DFT results

- ZrTe2 (space group P-3m1, no. 164), +2% biaxial strain in the (0001) plane, other dimensions held: PBE+D3(BJ) density of states within about 0.2 eV of the Fermi energy 0.317 states/eV per atom, Fermi-surface average of v_F 4.838 10⁵ m/s, energy difference ΔE with respect to the unstrained lattice 5.533 meV/atom, mean biaxial stress (tension positive) 1.668 GPa
- WMoO6 (space group P2_1/m, no. 11), +3% biaxial strain in the (001) plane: GGA-PBE longest Mo–neighbour distance in the first coordination sphere 1.926 Å, lattice strain perpendicular to the (001) planes -2.220 %